| formula | case | functional | remark | quadrupole coupling C_Q of ⁶⁷Zn [MHz] |
|---|---|---|---|---|
| non-crystalline In–Ga–Zn oxide with [In]:[Ga]:[Zn] = 2:1:3 | Zn atom (bonded to 4 O; to 5 O without the defect; 3.71 Å from the defect) at an O vacancy with one H 3.7 Å away (charge +1; as H on metal; the missing O was bonded to 3 In and 2 Zn; the metals nearest to the vacant site are Zn at 2.2 Å, In at 2.2 Å, In at 2.3 Å, In at 2.5 Å and Zn at 2.5 Å) | LAK on r2SCAN geometries | such values missed their lab check; a learned potential made the glass; the sign means little, as η is near 1 | -35.0 |